{"formula": "BiIn6Mg5", "sg": "Immm", "xc": "r2SCAN meta-GGA", "states at Fermi level with spin-orbit coupling [per eV per atom]": 0.40}